Simulation summary

- monoclinic MoAl (Cm, No. 8): r2SCAN average distance from the Mo site to its first coordination shell 2.820 Å